1. hexagonal MnPtGe (P-6m2, #187), (11-20) surface, d_slab = 8.5 Å: r²SCAN net magnetization 1.41 Bohr magnetons per atom
2. cubic VIrAl2 (Fm-3m, #225), (110) surface, d_slab = 4.3 Å: PBEsol net magnetization 0.40 Bohr magnetons per atom